compound, case, functional, remark, residual broken-bond count in the slab
"Si3N4 (amorphous, rearranged, with NH2 and NH)", "one impact of a neutral 25 eV H atom, incident along the normal, aimed at a point 0.1 Å from the highest Si atom, on a line that passes 0.60 Å from H 0.7 Å above the top and 0.66 Å from N at the top, slab at 0 K", r2SCAN molecular dynamics, "not checked against measurements; one trajectory, not a mean; a learned potential made the glass", 0.00